Compound  System  Theory  Remark  Result
clean Cu(111)  ordered monolayer of the alkyne C20H38 (R-C≡CH → RCC* + ½ H2, R = octadecyl), 5.21 × 10¹⁴ molecules/cm², 2 per cell  r2SCAN+rVV10 on rev-vdW-DF2 geometries  not checked against measurements  reaction energy per molecule relative to the uncoated surface and gas-phase molecules (negative = favorable) -2.47 eV; bare-surface work function Φ_0 4.95 eV
pristine α-Al2O3(0001)  ordered monolayer of the carboxylic acid C5H10O2 (R-COOH → RCOO* + H*, R = butyl, H* on a surface anion), 2.56 × 10¹⁴ molecules/cm², 1 per cell  rev-vdW-DF2  not checked against measurements  reaction energy per molecule relative to the uncoated surface and gas-phase molecules (negative = favorable) -2.64 eV; ΔE_rxn per unit area (vs uncoated surface + gas, negative if exothermic) -6.8 eV/nm²